pristine Al(100) after an uptake of 9.4 F atoms nm⁻², recoil ejection of AlF from the surface, simulated at 0 K in a 1.27 nm² cell, one trajectory: AlF (4 Al-F bonds to the surface, Al 2.09 Å below the highest atom) kicked as a whole along the outward normal with 10.63 eV, the departing fragment being the kicked atoms plus any ligands held on them, less any that have broken away by r2SCAN molecular dynamics (remark: may be off, as the trajectory didn't conserve energy well) => out-of-plane kinetic energy of the departing fragment at 8.11 fs 9.07 eV, out-of-plane kinetic energy of the departing fragment at 16.87 fs 6.15 eV, out-of-plane kinetic energy of the departing fragment at 27.41 fs 4.26 eV, out-of-plane kinetic energy of the departing fragment at 40.27 fs 3.21 eV, out-of-plane kinetic energy of the departing fragment at 56.7 fs 2.28 eV, out-of-plane kinetic energy of the departing fragment at 73.41 fs 1.47 eV
ordered Hf0.5Zr0.5O2 (Pc), substitutional tungsten impurity at the hafnium site, polar orthorhombic phase, Hf and Zr in alternate (001) planes, charge -2, spin 1, about C1 symmetry, nucleus: Zr with 7 O at 2.06 to 2.33 Å and 1 W at 2.87 Å, 2.87 Å from the atom with the most spin by DD-PBE0 on HSE06 geometries (remark: this charge is never the stable one) => Voronoi spin population of the atom -0.087 electrons
Be/Zr co-doped zinc-blende GaN (25% Be and 25% Zr, as fractions of cation sites), σ = 0, single SQS configuration, Ga24Be12Zr12N48 by r2SCAN+rVV10 => effective coordination number around Ga 4.0, average length of bonds to Ga 1.954 Å, effective coordination number around Zr 4.0, average length of bonds to Zr 2.058 Å, effective coordination number around Be 3.7, average length of bonds to Be 1.809 Å
amorphous In-Ga-Zn-O (In:Ga:Zn = 5:1:6), O atom (bonded to 4 In; 2.76 Å from the defect) at an O vacancy with one H 2.4 Å away (charge -1; as H on metal; the missing O was bonded to 1 In and 2 Zn; the metals nearest to the vacant site are Zn at 1.5 Å, Zn at 1.6 Å, In at 2.4 Å, Zn at 2.8 Å and Zn at 2.9 Å) by r²SCAN (remark: such values missed their lab check; a learned potential made the glass; it may ionize in a larger cell; metals trap two of the electrons, and in HSE06 such forms are almost never as stable as charge +1) => ¹⁷O quadrupole coupling constant (C_Q) -1.72 MHz, EFG asymmetry parameter η 0.38